[PBEsol] La3Sb2S [P-3m1], neutral S-on-Sb antisite (S_Sb), 24 atoms per supercell, pure elements as reference: energy of formation = -1.67 eV
[MS0] Zr4N5 [I4/m]: electronic density of states near the Fermi level (within about 0.2 eV) = 0.189 states/eV per atom